Simulation summary

## A15 Nb3Pt [Pm-3n], r2SCAN-relaxed structure
r2SCAN+SOC + Boltzmann transport with a constant mean free path results
remark: the same calculation in r2SCAN missed its lab check; the lattice has imaginary phonons at 295 K in one or more functionals; the mean Hall coefficient's sign depends on the scattering that is assumed
weak-field ordinary Hall coefficient at 295 K: 0.118 ×10⁻¹⁰ m³/C